First-principles data

With r2SCAN+U, we obtain for spinel Cr4FeLiO8 (at 600 K) a lattice thermal conductivity of 17 W/(m K), an isotopically pure lattice thermal conductivity of 17 W/(m K), a lattice thermal conductivity in 100 nm grains of 9.4 W/(m K), a lattice thermal diffusivity of 4.5 mm²/s, an isochoric heat capacity of 3.72 MJ/(m³ K) and a heat capacity weighted anharmonic linewidth percent of frequency of 1.0. With r2SCAN, we obtain for B2O5Sn2 (P1, #1) a largest Pockels coefficient of 2.02 pm/V, a largest n3r of 18.4 pm/V and a largest n3r over the permittivity along the field of 1.30 pm/V. Calculations on electrons in SrCaGaGeN (P21/m) with HSE06 + spin-orbit coupling yield a Seebeck coefficient at 600 K (doping 1e+18 per cm³) of -154 μV/K, a Seebeck coefficient at 600 K (doping 1e+19 per cm³) of -428 μV/K, a Seebeck coefficient at 600 K (doping 1e+20 per cm³) of -244 μV/K and a Seebeck coefficient at 600 K (doping 1e+21 per cm³) of -80 μV/K. Calculations on Ba4Mn2O7 (Cmce, #64) (at 600 K) with r2SCAN+U yield a frequency below which heat is carried in 100 nm grains (50%) of 58 cm-1 and a frequency below which heat is carried in 100 nm grains (90%) of 222 cm-1. Calculations on YZr5O12 (P1) with r2SCAN yield a vibrational free energy (50 K) of 66 meV/atom, a vibrational free energy (100 K) of 65 meV/atom, a vibrational free energy (200 K) of 57 meV/atom, a vibrational free energy (298 K) of 41 meV/atom, a vibrational free energy (600 K) of -42 meV/atom and a vibrational free energy (1000 K) of -208 meV/atom. With r2SCAN+U and HSE06, we obtain for MnFe(PO4)2 (Pmn21) a largest shear thickness coupling k2 of 1.0 %, a largest clamped film e31f of 0.77 C/m² and a largest harvesting figure of 8.0 GPa. With HSE06 + spin-orbit coupling, we obtain for holes in α-zirconium tungstate (remark: The holes are so heavy that they may hop rather than move in bands, which the calculation assumes) a Seebeck coefficient at 600 K (doping 1e+18 per cm³) of 798 μV/K, a Seebeck coefficient at 600 K (doping 1e+19 per cm³) of 600 μV/K, a Seebeck coefficient at 600 K (doping 1e+20 per cm³) of 401 μV/K and a Seebeck coefficient at 600 K (doping 1e+21 per cm³) of 200 μV/K. With HSE06 + spin-orbit coupling, we obtain for diindium pentatelluride(I) a undoped carriers of each sign (600 K) of 5.2e+14 per cm³ and a undoped carriers of each sign (900 K) of 6.1e+16 per cm³. Calculations on CaSO4·2H2O (C2/c, #15) with r2SCAN and r2SCAN+rVV10 yield an electronic permittivity of 2.41, an ionic permittivity of 4.12, a refractive index of 1.55, a birefringence of 0.016, a reflectance below the gap of 0.047 and an electronic polarisability of 9.13 Å³ per formula unit. Experiment gives it a refractive index of 1.53 (gypsum, at 589 nm) and a size of the birefringence of 0.01 (gypsum, single crystal, average value for the natural mineral). Calculations on electrons in orthorhombic AgCl2Cs with r2SCAN + spin-orbit coupling yield a Seebeck coefficient at 900 K (doping 1e+18 per cm³) of -524 μV/K, a Seebeck coefficient at 900 K (doping 1e+19 per cm³) of -328 μV/K and a Seebeck coefficient at 900 K (doping 1e+20 per cm³) of -148 μV/K. Calculations on electrons in CaBiO3 (R3) with HSE06 + spin-orbit coupling yield a Seebeck coefficient at 300 K (doping 1e+18 per cm³) of -644 μV/K, a Seebeck coefficient at 300 K (doping 1e+19 per cm³) of -447 μV/K, a Seebeck coefficient at 300 K (doping 1e+20 per cm³) of -257 μV/K and a Seebeck coefficient at 300 K (doping 1e+21 per cm³) of -121 μV/K. Calculations on electrons in MgSb2Sr2 (Cmc21, #36) with r2SCAN + spin-orbit coupling yield a Seebeck coefficient at 600 K (doping 1e+18 per cm³) of -475 μV/K, a Seebeck coefficient at 600 K (doping 1e+19 per cm³) of -280 μV/K and a Seebeck coefficient at 600 K (doping 1e+20 per cm³) of -113 μV/K. With r2SCAN+rVV10, we obtain for AlAsGaSb (R3m, #160) (at 300 K) a lattice thermal conductivity within one 100 nm grain (a) of 12 W/(m K), a lattice thermal conductivity within one 100 nm grain (b) of 12 W/(m K) and a lattice thermal conductivity within one 100 nm grain (c) of 10 W/(m K). With r2SCAN + spin-orbit coupling, we obtain for CuAu-I AlAs2In a undoped conductivity over relaxation time (600 K) of 3e-05 ×10¹⁸ per Ω m s and a undoped conductivity over relaxation time (900 K) of 0.0027 ×10¹⁸ per Ω m s. With r2SCAN, we obtain for Cu3STe3V (R3m, #160) (at 600 K) a frequency below which heat is carried (50%) of 35 cm-1 and a frequency below which heat is carried (90%) of 62 cm-1. Calculations on electrons in β-bismuth tantalate with HSE06 + spin-orbit coupling yield a Seebeck coefficient at 300 K (doping 1e+18 per cm³) of -644 μV/K, a Seebeck coefficient at 300 K (doping 1e+19 per cm³) of -446 μV/K, a Seebeck coefficient at 300 K (doping 1e+20 per cm³) of -252 μV/K and a Seebeck coefficient at 300 K (doping 1e+21 per cm³) of -82 μV/K. With r2SCAN+U, we obtain for Ni3TeO6 (nickel orthotellurate) (R3, #146) a nearest neighbours (Te–O) of 1.92 Å and a nearest neighbours (Ni–O) of 2.02 Å. Calculations on SSc2Se2 (C2/m, #12) with r2SCAN (remark: without LO-TO splitting) yield a highest zone-center phonon frequency of 345 cm⁻¹. Calculations on CsCl-type CsI (Pm-3m) with r2SCAN+rVV10 yield a rms displacement along one axis at 298 K (Cs) of 0.169 Å and a rms displacement along one axis at 298 K (I) of 0.158 Å. With HSE06, we obtain for Ca5Ge2N6 (C2/c) an electronic permittivity of 4.81, a refractive index of 2.19, a birefringence of 0.029, a reflectance below the gap of 0.140 and an electronic polarisability of 26.1 Å³ per formula unit. Calculations on Al6Ge5 (R-3c, #167) with r2SCAN yield a rms displacement along one axis at 0 K (Al) of 0.057 Å and a rms displacement along one axis at 0 K (Ge) of 0.044 Å. Calculations on La6BiO12 (R-3) with r2SCAN yield a net magnetic moment of 0.05 μB per atom. With r2SCAN + spin-orbit coupling, we obtain for holes in BaCu2S2 (Pnma) a Seebeck coefficient at 300 K (doping 1e+18 per cm³) of 488 μV/K, a Seebeck coefficient at 300 K (doping 1e+19 per cm³) of 293 μV/K, a Seebeck coefficient at 300 K (doping 1e+20 per cm³) of 122 μV/K and a Seebeck coefficient at 300 K (doping 1e+21 per cm³) of 48 μV/K. Calculations on HO5PrS (P21/c, #14) (at 300 K) with r2SCAN yield a median free path (heat carriers) of 17 nm, a median speed (heat carriers) of 2.9 km/s and a median lifetime (heat carriers) of 5.3 ps.